crystal; symmetry; system; functional; remark; result
BeAl2SiN4; I-42m; N vacancy; r2SCAN with HSE06 band edges; -; "ε(3+/2+) − E_v 0.81 eV; E_c − ε(3+/2+) 3.88 eV; ε(2+/1+) − E_v 1.07 eV; E_c − ε(2+/1+) 3.62 eV; ε(1+/0) − E_v 4.23 eV; E_c − ε(1+/0) 0.46 eV"
cubic calcium fluoride; -; Y_Ca-V_F associate; PBE0; at or just beyond a band edge in HSE06; "ε(1−/2−) − E_v 9.98 eV; E_c − ε(1−/2−) 0.24 eV"